Computed values

monoclinic TaReS4 (space group #6), sheet, 2 layers by PBE+D3(BJ) → computed electronic band gap 0.86 eV
orthorhombic HfZrO4 (HZO) (space group #59), (100) facet, 3.6 Å film by PBE0@PBE → ionization potential 7.65 eV